Computed values

LDA predicts that HfSnS4 (I-4) (remark: doubtful: it relaxed to a cell whose proportions differ from the given one's by over 8%) has an average electron effective mass of 0.56 m₀.

rSCAN predicts that InAl3P4 (P-4m2) (in the unit cell of InGa3P4) has an average electron effective mass of 0.33 m₀.

PBE predicts that rock-salt NaF (Fm-3m) has an average electron effective mass of 0.56 m₀.

PBEsol gives Sc2InN3 (I4/mmm) (remark: doubtful) an average electron effective mass of 0.28 m₀.

PW91 predicts that zinc-blende CdTe (F-43m) (at 2 GPa) has an average electron effective mass of 0.07 m₀. When CdTe (F-43m) at ambient pressure is measured, the electron mass is 0.11 m_e (298 K).

PBEsol predicts that MgGeO2 (R-3m) has an average electron effective mass of 0.51 m₀.

PBEsol predicts that MgZnSe2 (R-3m) ([11-20], [0001] shear strain component = +1.12%) (remark: doubtful: the gap is so narrow that the bands may be inverted) has an average electron effective mass of 0.23 m₀.

PBEsol gives w-AlN an average electron effective mass of 0.30 m₀.

BLYP predicts that In3BP4 (P-43m) has an average electron effective mass of 0.05 m₀.

PBEsol predicts that LiBGeO4 (I-4) (+1.6% biaxial strain in the (001) plane, other dimensions held) has an average electron effective mass of 0.58 m₀.

PBE predicts that ZnCO3 (R-3c) (on the lattice of CdCO3) has an average electron effective mass of 0.56 m₀.

SCC-DFTB (tight binding) predicts that C (Fd-3m) ((001) plane strained biaxially by -0.8%) has an average electron effective mass of 0.37 m₀. In experiments on unstrained C (diamond, Fd-3m), the electron mass is 0.386 m_e (single crystal, conductivity, time-resolved cyclotron resonance).